| Formula | Symmetry | Functional | Remark | Result |
|---|---|---|---|---|
| orthorhombic NiMo2O6 (nickel molybdenum oxide) | Pbcn, #60 | r2SCAN+U | the magnetic order is undecided | maximum on-site magnetic moment 1.69 Bohr magnetons; unsigned degree of spin polarisation at EF 100 %; energy change from FM to the most stable non-FM ordering -9 meV per magnetic atom |
| cubic KTaO3 | - | an optimally tuned hybrid (PBE-based) | - | SR exact-exchange weight from optimal tuning 24.2 %; spread of the Wannier function used for tuning 1.22 Å² |
| NaAl3P2Se2 | P-4m2 | DD-r2SCANH with spin-orbit coupling | - | lowest direct band-to-band transition energy minus band gap in DD-r2SCANH 0.00 eV |
| orthorhombic LiVMoO6 (lithium vanadium molybdenum oxide) | Ama2, #40 | PBE | - | ρ 1.25 g/cc; ΔE vs. competing phases 19 meV per atom; cohesive energy Ec 5.73 eV atom⁻¹ |
| rocksalt ScN | Fm-3m, #225 | derived from r2SCAN and from the RPA on formation and cohesion (on PBE's orbitals) | - | shift in formation energy E_f due to the RPA correction 0.11 eV atom⁻¹ |
| tetragonal KMgP (potassium magnesium phosphide) | P4/nmm, #129 | DD-r2SCANH | - | computed VBM–CBM gap 3.15 eV |
| TlGaTe2 | Pnma | r²SCAN | - | ρ 6.51 g/cc; cohesive energy Ec 2.77 eV atom⁻¹ |
| orthorhombic RbLu2F7 (rubidium lutetium fluoride) | Pmmn, #59 | r2SCAN+rVV10 | - | ρ 7.41 g/cc; ΔE vs. competing phases 84 meV per atom; cohesive energy Ec 5.74 eV atom⁻¹ |
| GdH2Cl | R-3m | r2SCAN+rVV10 | - | computed lowest direct bandgap 2.12 eV |
| triclinic LiHg2TiF6 (lithium mercury titanium fluoride) | P-1, #2 | r2SCAN+U | - | net magnetic moment μ 0.00 Bohr magnetons per atom |
| tetragonal LiNbVF6 (lithium niobium vanadium fluoride) | P4_2nm, #102 | r²SCAN | - | maximum on-site magnetic moment 2.21 Bohr magnetons; saturation magnetisation μ_0M_s 0.53 T |
| monoclinic Os3Sb2As4 | P2_1, #4 | r²SCAN | - | atomic volume 18.6 Å³ per atom |